Simulation summary

rVV10 gives rhombohedral CBrN [R3m] a lowest optical phonon at the zone centre (negative if imaginary) of 137.6 cm⁻¹.
SevenNet-0 (machine-learned potential) gives cubic Y<sub>2</sub>Zr<sub>2</sub>S<sub>7</sub> [Fd-3m] a lowest optical phonon at the zone centre (negative if imaginary) of -33.60 cm⁻¹.
SevenNet-l3i5 (machine-learned potential) predicts that tetragonal MnNi<sub>6</sub>In [P4/mmm] has a lowest optical phonon at the zone centre (negative if imaginary) of 106.4 cm⁻¹.
SevenNet-0 (machine-learned potential) predicts that trigonal Mg<sub>2</sub>TaSe<sub>3</sub> [P-3m1] has a lowest optical phonon at the zone centre (negative if imaginary) of 70.38 cm⁻¹.